| Compound | Method | γ_int [J/m2] |
|---|---|---|
| Ni2Si/GaN(0001) metal-semiconductor junction | DFT-r2SCAN | 2.12 |
| AuAl2/AlGaAs2(110) metal-semiconductor junction | DFT-r2SCAN | 0.83 |
| NiSi2/Ge(100) metal-semiconductor junction | DFT-r2SCAN | 0.89 |
| CoSi2/Si(111) metal-semiconductor junction, with interfacial B | DFT-r2SCAN | 0.92 |
| TiN/BeTe(110) metal-semiconductor junction | DFT-r2SCAN | 1.51 |
| CaAl2 on 6H-SiC(0001) | DFT-r2SCAN | 1.41 |
| Y3Ge5/GaSb(100) metal-semiconductor junction | DFT-r2SCAN | 0.61 |
| Ta on AlGaAs2(001) | DFT-r2SCAN | 0.75 |
| NiSi/Si(110) metal-semiconductor junction, with interfacial Se | DFT-r2SCAN | 1.19 |
| NiSi on BeTe(001) | DFT-r2SCAN | 1.63 |
| Al/ZnTe(110) metal-semiconductor junction | DFT-r2SCAN | 0.83 |
| Sc3In/CdTe(001) metal-semiconductor junction | DFT-r2SCAN | -0.74 |